Calculated properties

| compound | system | functional | remark | Mo 3d5/2 BE (vs. EF, one-point calibration to experiment) [eV] |
|---|---|---|---|---|
| clean NiAl(110) surface | Mo atom (bonded to 5 Cl, and to Ni of the surface) of intact adsorbed MoCl5, adsorbed at an areal density of 1.08/nm² | r²SCAN ΔSCF on r²SCAN+rVV10 geometries | its lab check passed, but had no case like this; may be in another magnetic state; its calibration, in a metal, may not carry over; about the mean of a spin-split line; less sure for a transition metal in a compound | 227.86 |